At the r2SCAN on r2SCAN+rVV10 geometries level, an O atom (in a molecule with no bond to the surface; bonded to H and O; donating an H bond to O; one of 2 alike) of intact adsorbed H2O2 on a-InGaZnO4 functionalized with OH at 6.9 groups/nm² (at a coverage of 0.86/nm²) (remark: one small patch, and a learned potential made the glass; the surface is metastable, as it has a lower form; less sure, as electrons probably drifted into a level that the hole pulls down) shows a Bader charge of O (with the core hole, counting its charge) of -0.45 e and an adsorbate's gain of Bader electrons with the core hole (which overstates the charge transfer) of 0.38.
According to r2SCAN+rVV10, the tetragonal polymorph of Hf0.5Zr0.5O2 (P42/nmc) with 6.25% of its cation sites taken by La and 6.25% by Ta (in-plane cell vectors of the polar phase's (001) plane scaled by 0% biaxial strain, own orientation of lowest energy, one special quasi-random Hf14Zr14La2Ta2O64 cell) (remark: not checked against measurements; the tetragonal cell is distorted, and is tetragonal only on average) has a theoretical band gap (counting any defect levels) of 4.28 eV.
According to rev-vdW-DF2, the reaction ZrCpCl2* + Al(CH3)2Cl2* → Zr(CH3)CpCl2* + Al(CH3)Cl2* on Al-terminated D023-ZrAl3(110) has a Al-C distance in the transition state (breaking bond) of 3.54 Å, a Zr-C distance in the transition state (forming bond) of 2.74 Å, a magnitude of the transition state's imaginary frequency (rigid slab) of 28 cm-1, a net Bader charge on the adsorbate in the transition state of -1.24 e and a zero-point correction to the forward barrier of 0.01 eV.
At the r2SCAN+rVV10 level, a surface S atom (bonded to H and Zn, and to In of the adsorbate; donating an H bond to S; 0.1 Å below the adsorbate-free surface's top heavy atom; one of 2 alike) beside the adsorbed product of the step S-H* + InMe3 → S-InMe2* + CH4 on zinc-blende ZnS(110), with one H2S for each top Zn, a third of them split into SH and H (coverage 0.82 per nm²) (remark: the surface is metastable, as it has a lower form; the product may have lower forms) shows a bond length S-H of 1.36 Å, a bond length S-Zn of 2.32 Å, a bond length S-In (to the adsorbate) of 2.62 Å and a hydrogen-bond length from H to its acceptor (donated to S) of 2.40 Å.
According to PBEsol, C on Ge's site next to N on Ge's site in diamond-cubic Ge (Fd-3m) (at the measured lattice, charge -3, C1 symmetry, local vibrational mode: the highest of 5, mainly a stretch of C-N) has a harmonic wavenumber (64-site cell, one k-point) of 1647 cm-1.
According to HSE06, the silicon–calcium complex (SiHf–CaHf) in monoclinic HfO2 (charge -1, spin 1/2, about C1 symmetry, nucleus: Ca with 7 O at 2.19 to 2.78 Å, part of the defect, 2.78 Å from the atom with the most spin) (remark: this charge is never the stable one; the isotropic part lacks core polarization) has a principal ⁴³Ca hyperfine value (smallest in size) of -1.00 MHz, a principal ⁴³Ca hyperfine value (middle in size) of -1.01 MHz and a principal ⁴³Ca hyperfine value (largest in size) of -2.31 MHz.
According to harmonic transition-state theory on rev-vdW-DF2, the reaction SiH4* → SiH3* + H* on Ru/Si-terminated CsCl-type RuSi(110) precovered with 3.1 PF3 per nm² (0.97 nm² cell) (remark: this method missed its lab check on clean surfaces' barriers) has a log10 of the forward rate constant in s⁻¹ (200 °C) of 10.6, a log10 of the forward rate constant in s⁻¹ (300 °C) of 11.0, a log10 of the forward rate constant in s⁻¹ (400 °C) of 11.4, a log10 of the backward rate constant in s⁻¹ (300 °C, per site at unit coverages) of 9.3 and a log10 of the reaction probability per collision from the gas (300 °C, if the layer doesn't block it) of 0.0.
At the optB88-vdW//rev-vdW-DF2 level, the reaction Ti(CH3CH(CH3)O)* + H* → Ti* + CH3CH(CH3)OH* on Si/Ti-terminated C54-TiSi2(131) (axes a < b < c) (remark: this method puts whole depositions too far uphill) shows a reaction energy (each species adsorbed separately) of 1.36 eV.
According to PBEsol on HSE06 geometries, substitutional ruthenium on the titanium site (RuTi) in rutile (TiO2) (charge +2, spin 1, about C2 symmetry, nucleus: O with 2 Ti at 1.93 Å and 1 Ru at 2.07 Å, 2.07 Å from the atom with the most spin) has an isotropic ¹⁷O hyperfine coupling a of 0.80 MHz, an axial ¹⁷O hyperfine coupling b (A∥ = a + 2b) of -1.29 MHz, a quadrupole coupling eQVzz/h of ¹⁷O of -3.25 MHz and a net spin on the atom (in its Voronoi cell) of 0.017 electrons.
At the rev-vdW-DF2 level, cyclo[CHCHCHCHCHCHCHCH] adsorbed on Al/Cu-terminated η2-CuAl(001) (axes b < c < a) shows a shortest bond from adsorbate C to surface Al of 2.19 Å and a longest C-C bond length within the adsorbate of 1.45 Å.
According to collision-limit rate theory on PBE0-D3(BJ)//ωB97X-D3(BJ), the gas-phase ligand exchange ScCp2Cl + Si2H6 → ScHCp2 + SiH3SiH2Cl (remark: not checked against measurements; no saddle was found, and the real rate may be far lower) has a log10 of an upper bound on the rate constant in cm³ molecule⁻¹ s⁻¹ (100 °C, high-pressure limit) of -27.2, a log10 of an upper bound on the rate constant in cm³ molecule⁻¹ s⁻¹ (200 °C, high-pressure limit) of -23.3, a log10 of an upper bound on the rate constant in cm³ molecule⁻¹ s⁻¹ (300 °C, high-pressure limit) of -20.7 and a log10 of an upper bound on the rate constant in cm³ molecule⁻¹ s⁻¹ (400 °C, high-pressure limit) of -18.9.
At the optB88-vdW//rev-vdW-DF2 level, the reaction SiH2I2* → SiHI2* + H* on Si-terminated tetragonal MoSi2(112) precovered with 3.6 (Cp) per nm² (periodic surface cell of 1.65 square nanometres) (remark: not checked against measurements; the layer rearranges into a higher form than its reference, and a lower one may exist; the search may have missed a lower arrangement of the layer) shows a reaction energy (each species adsorbed separately) of 0.21 eV.
At the PBEsol level, Ti on the Si sublattice at the Σ3 (112)[1-10] symmetric tilt GB of CaF2-type CoSi2 (solute concentration at the boundary of 1 atom/1.04 nm²) (remark: not checked against measurements) shows a segregation energy from a substitutional site in bulk CoSi2 (negative if bound) (most stable site) of -0.63 eV.
According to rev-vdW-DF2//r2SCAN+rVV10, the removal of one surface atom as WBr5(g) on initially unpassivated tungsten (110) surface with bromine adsorbed to an areal density of 7.1 atoms/nm² (in-plane supercell area: 0.85 nm2) (remark: not checked against measurements; an upper bound) has a removal energy (at the easiest site found, with any ligands taken from the surface) of 10.79 eV.
At the RPBE on rescaled rev-vdW-DF2 geometries level, C diffusion toward the bulk at the Mo(100) surface (C areal density 1.3 nm⁻², from the energetically preferred site in the top 2.15 Å to that 2.15–4.3 Å below the surface) (remark: the same calculation in rev-vdW-DF2 missed its lab check) shows an overall barrier (without zero-point energy) of 1.98 eV.
At the r2SCAN level, a Ga atom (neighbours O at 1.82, 1.83, 1.98, 2.01 and 2.22 Å; nearest metal Ga at 2.82 Å; 2.66 Å from the defect) at an O vacancy (charge +2; the missing O was bonded to 3 Ga; nearest metals Ga at 2.4 Å, Ga at 2.7 Å, Ga at 2.8 Å, Ga at 3.0 Å and Ga at 3.0 Å) in amorphous-phase Ga2O3 (remark: such values missed their lab check; a learned potential made the glass) shows a quadrupole coupling C_Q of ⁷¹Ga of -34.5 MHz and a field-gradient asymmetry η of 0.64.
According to r2SCAN, iodine in an interstitial position (I_i) in Ni3Si (Pm-3m, cubic) (most stable site, I takes a site of Si and pushes that atom out, I next to 12 Ni, host Ni/Si displaced off the lattice sites) has a shortest I-Ni distance of 2.42 Å, a distance of I from the nearest ideal Si site (a vacated one) of 0.02 Å and a distance of I from the nearest vacated Ni site of 4.2 Å.
According to HSE06, V_O with 2 N substituting for 2 adjacent O, near the amorphous La2O3/amorphous SiO2 interface (0.5 angstroms inside the La2O3 (amorphous) from interface 1) (remark: one site in one model) has a net spin moment (charge state 0) of 0.00 μB.
According to harmonic transition-state theory on RPBE//rev-vdW-DF2, HCOOH* → HCO* + OH* over Ru(0001) precovered with 4-isopropyltoluene at 0.6 nm⁻² (1.59 nm² cell, cymene: p-cymene) (remark: any barrier to entering the layer is left out) has a log10 of the reaction probability per collision from the gas (300 °C, if the layer doesn't block it) of -9.1.
At the rev-vdW-DF2 level, an ordered monolayer of the phosphonic acid C8H19O3P (R-PO(OH)2 → RPO3H* + ½ H2, R = octyl) on pristine (111) facet of Al (1-molecule cell, 4.84 molecules/nm²) shows a number of gauche bonds in the tails of 0 per cell, a mean number of bonds to the surface of 2 per molecule and a mean bond length from the molecule's O to the surface's Al of 1.96 Å.
According to HSE06+D3(BJ), (V_O + F) near the interface of monolayer WSe2 with an overlying amorphous Al2O3 film (1.7 angstroms inside the Al2O3 (amorphous) from interface 1) (remark: one site in one model; includes a wider rearrangement of the stack; not checked against measurements) has a binding energy (positive if bound) relative to interstitial F 4.1 Å into the amorphous Al2O3 (Fermi level at the CBM of monolayer WSe2) of 0.86 eV.
According to CCSD(T)//ωB97X-D3(BJ), the gas-phase dissociative ionization e⁻ + SeMe(NiPr2) → SeMe⁺ + NiPr2 + 2 e⁻ (remark: not checked against measurements) has a thermochemical threshold energy at 0 K of 10.88 eV.
At the r2SCAN+rVV10//rev-vdW-DF2 level, Al(CH3)2Cl(ads) → Al(CH3)Cl(ads) + CH3(ads) on the Al-terminated (100) surface of RuAl at a CH3 precoverage of 6.5 nm⁻² (periodic surface cell of 1.07 square nanometres) (remark: the same calculation in rev-vdW-DF2 missed its lab check on clean surfaces' barriers; the saddle has no imaginary mode on a rigid slab; the layer rearranges into a higher form than its reference, and a lower one may exist; it binds differently on the clean surface) shows an energy of the transition state less that on the clean surface, both relative to the gas of 1.41 eV.
At the r2SCAN level, the hydrogen–zinc complex (H_i–Zn_Al) in alpha-Al2O3 (spin state with total moment 0 μB for defect charge 0 and 1 μB for defect charge -1, metastable form of the defect at charge 0) (remark: one charge is never the lowest (negative U); such values missed their lab check) shows a relaxation energy (charge 0, from the geometry of charge -1) of 3.70 eV.